[AM05] VNbTa2Se16 (space group I422) (remark: doubtful: it includes the strain energy of another functional's geometry): mixing enthalpy with respect to P422 TaNbSe8 and P422 TaVSe8 = 0.171 meV per atom